Calculated properties

Compound, Symmetry, Case, Method, Volume per atom [Å^3/atom]
Mo3Pt3Co2, Pmm2, -, EAM (force field), 14.5
Ge2SnC2, Ima2, -, PET-MAD-S 1.6 (machine-learned potential), 16.5
cubic Pt3Al, -, -1.6% biaxial strain in the (110) plane, r2SCAN meta-GGA, 14.5
Ti2Ir2Co2ZnAl, P-4m2, -, r²SCAN+rVV10, 13.2